Simulation summary

Calculations on tetragonal ordered Mg0.25Hg0.75S (space group I-42m, tetragonal) with r2SCAN meta-GGA yield a rigidity modulus of 16 GPa and a modulus of elasticity in tension of 44 GPa.

With rev-vdW-DF2, we obtain for Ba2RhPd (space group P63/mmc) a mean atomic volume of 35.9 Å³ per atom.

With harmonic phonons (r2SCAN, with PBEsol+U's Born charges), we obtain for orthorhombic Co1 Cu2 O3 (space group Pmmn, orthorhombic) a r2SCAN-calculated energy of zero-point motion of 55.7 meV/atom, a maximum phonon wavenumber at the r2SCAN level of 582 1/cm, a DFT (r2SCAN) frequency of the lowest-lying period-doubling lattice mode (imaginary taken as negative) of 39 1/cm, an edge wavenumber ratio ν_high/ν_low for the first gap in the r2SCAN lattice vibration spectrum (1 in the absence of a gap) of 1 and a r2SCAN harmonic volumetric specific heat at 298 K of 3.386 MJ/(m³·K).

With r2SCAN+U, we obtain for tetragonal Ni4 O12 P3 (space group I-42d, tetragonal) a ΔE_f of -1.93 eV/atom.

Calculations on CdInAlTe4 (space group I-4) with r2SCAN+rVV10 yield a BTE-calculated LTC along the a axis at room temperature using r2SCAN of 2.98 W/(m K), a lattice thermal cond. κ_latt ∥ b (T = 300 K, r2SCAN, Boltzmann eq.) of 2.98 W/(m K), a lattice thermal conductivity along [001] at room temperature obtained by solving the BTE with r2SCAN force constants of 2.84 W/(m K), a mean free path above which phonons carry half of the heat at room temperature (Boltzmann transport, r²SCAN) of 68.5 nm, an isotropic average of the lattice thermal conductivity tensor at room temperature without isotopic disorder (phonon Boltzmann equation, r2SCAN meta-GGA) of 2.97 W/(m K) and a 4ph scattering rate Γ_4ph normalised by the total rate for heat-carrying modes at room temperature (BTE with r2SCAN force constants) of 10.5 %.

Calculations on CuAu-I In0.5Al0.5As with a calculation of effective masses (r2SCAN on HSE06's structure, without spin-orbit coupling) yield an energy separation between the highest and second-highest valence bands at the VBM k-point of 0.00 eV.

With r2SCAN meta-GGA, we obtain for Bi2MgO4 (space group C2/m) a ρ_calc of 7.99 g/cm³, an energy above the lowest-energy combination of other phases of 49 meV/atom and a cohesive energy E_c of 4.24 eV/atom.

Calculations on the (20-21) facet of hexagonal C1 Ga1 V2 (space group P6_3/mmc, hexagonal) with r2SCAN meta-GGA yield an E_surf of 2.24 J m-2.

With r2SCAN meta-GGA, we obtain for Sr2CaUO6 (space group P21/c) a bulk elastic modulus of 109 GPa.

Calculations on RuIn3 (space group P42/mnm) with HSE06 hybrid DFT yield a lattice thermal conductivity (LTC) along the highest-LTC direction, HSE06-BTE, 300 K of 4.54 W/(m K).

Calculations on rhombohedral Cr1 Hf4 N5 (space group R-3m, rhombohedral) with r2SCAN meta-GGA yield a bulk elastic modulus of 272 GPa.

Calculations on CsBe4P3 (space group P4/mmm) with strained cells' stresses (r2SCAN+rVV10) yield a longitudinal modulus C_L as entered in AMSET of 121 GPa.

Calculations on monoclinic Al3 Au1 Y3 (space group C2/m, monoclinic) with DFT (PBEsol) yield a rigidity modulus of 41 GPa and a modulus of elasticity in tension of 104 GPa.

Calculations on tetragonal ordered Mg0.75Hg0.25Te (space group I-42m, tetragonal) with r2SCAN meta-GGA yield a magnetization M of 0.00 Bohr magnetons per atom.

With HSE06 hybrid DFT, we obtain for ordered inverse spinel Mn2TiO4 a highest Γ-point phonon frequency without LO–TO splitting (HSE06) of 698 1/cm, a HSE06 integrated intensity of the strongest infrared band of 1569 km/mol per formula unit, a HSE06 total integrated infrared absorption intensity per unit volume of 86.38 km/mol per Å³, a HSE06-calculated ratio of the strongest infrared line's strength to the summed strength of all lines of 22 % and a frequency ω of the mode with the highest IR intensity at the HSE06 level of 274 1/cm.

With r2SCAN+rVV10, we obtain for Ta2Ge (space group Pnma) a mean atomic volume of 16.7 Å³ per atom.